Calculated properties

Within PET-OMat-S (machine-learned potential), CaZrSeO6 (P312) is found to have a G_Hill of 46.08 GPa, a Hill Young's modulus E_H of 119.2 GPa, an elastic stiffness constant C11 of 224.7 GPa, an elastic stiffness constant C12 of 110.5 GPa, an elastic stiffness constant C13 of 44.27 GPa and an elastic stiffness constant C33 of 108.2 GPa.